Computed values

At the r²SCAN+rVV10 level, rhombohedral ZrOHI (R$\bar{3}$m) (remark: doubtful: it includes the strain energy of another functional's geometry) shows a formation enthalpy of -1.93 eV atom⁻¹.

At the HSEsol level, hexagonal BaAgP (P6$_{3}$/mmc) shows a calculated energy gap of 0.68 eV.